First-principles data

- F on O's site in amorphous InGaZnO4, at an O site originally bonded to Ga at 1.89 Å, Zn at 1.95 Å, In at 2.12 Å: r2SCAN (remark: a learned potential made the glass; not checked against measurements; one site in one model) Fermi level, counted upwards from the conduction band minimum, at which the ion takes two electrons and parts into a neutral O vacancy and a distant ion (charge +1) 0.96 eV